Computed values

According to DFT-r2SCAN, Y3TaO7 (C2221) has a mean Bader basin volume (Y) of 12.5 Å³, a mean Bader basin volume (Ta) of 8.9 Å³ and a mean Bader basin volume (O) of 14.3 Å³.